First-principles data

PBEsol gives an ultrathin sheet of SnNiBr$_{4}$ (remark: doubtful) a calculated band gap of 0.36 eV.